## AuInO2 (#194), uniaxial [11-20] strain of +2.4%
PBEsol results
theoretical band gap Eg: 0.00 eV

## Ti2GaAl (Pmm2), +1.5% uniaxial strain along [100]
WC results
theoretical band gap Eg: 0.00 eV